DFT results

formula & space group & case & theory & result \\
\hline
cubic trinickel silicide & No. 221 & Be-on-Ni substitution, 1-in-24 replacement & r2SCAN+rVV10 & substitution energy -0.21 eV \\
CaGa2P2O7 & R32 & - & r²SCAN & mean electron mass 1.08 electron masses \\
trigonal In$_{4}$P$_{2}$AsSb & No. 156 & - & HISS & computed smallest direct gap 0.199 eV \\
tetragonal Nb$_{6}$NiCu & No. 139 & (100) facet, 11.6 Å thick film & r2SCAN+rVV10 & density of states within about 0.2 eV of the Fermi level 1.050 states/eV per atom \\